| Compound | Space group | System | Functional | Result |
|---|---|---|---|---|
| Sc2FeRu3C2P2 | Cm | +0.8% biaxial strain in the (100) plane | LDA | calculated band gap 0.00 eV |
| AlLiMg2Te4 | I-42m | - | r2SCAN | hole conductivity effective mass (directional harmonic mean) 0.568 m_e |
| ScPd2Al3 | P6/mmm | - | PBEsol | volume per atom 16.4 Å^3/atom |
| MgHfTiO5 | Cmc21 | +2.4% biaxial strain in the (001) plane, other dimensions held | MACE-MPA-0 (machine-learned potential) | strain energy 15.57 meV per atom; average of the two in-plane principal stresses (tension taken as positive) 7.763 GPa |